Computed values

Task: estimate the r2SCAN with HSE06 band edges result for the Cr interstitial in ferroelectric LiNbO₃ (remark: a lower state may be missing; an unsure finite-size correction; the guest may have taken a host atom's site; such peaks were too low in GaN).
Answer: PL band maximum ħω_max for radiative capture of a CBM electron in charge state +4 2.21 eV

Q: What does DFT (r2SCAN) give for a Zn atom (bonded to 4 O; 3.98 Å from the defect) at interstitial H (charge +1; as a hydroxyl; nearest metals In at 2.3 Å, Zn at 2.4 Å, Zn at 2.4 Å, Ga at 2.7 Å and In at 2.8 Å) in melt-quenched amorphous InGaZnO₄ (quench rate 3 K/ps) (remark: not checked against measurements; a learned potential made the glass; includes a lasting rearrangement of the glass; without the cell's charged background, about 0.2 eV higher per unit of positive charge; with the core hole its sign may differ)?
A: The initial-state Zn 1s core-level shift (CLS) from the mean Zn binding energy in the defect-free film is -0.28 eV and the initial-state Zn 1s core-level binding energy shift relative to the same atom in the defect-free structure is -0.10 eV.

Task: estimate the RPBE result for the surface vacancy on fcc Rh(210) (in a larger cell of 180 sites, ideal cut) (remark: the same calculation in r2SCAN missed its lab check on pure metals' adatoms; this ideal face wouldn't be stable in equilibrium).
Answer: E_m (∥ [001]) 1.01 eV and migration barrier across [001] 1.01 eV

Q: What does ωB97X-D3(BJ) give for gaseous MoH(NH2)Cp(CO)(NO)?
A: The μ is 2.98 D.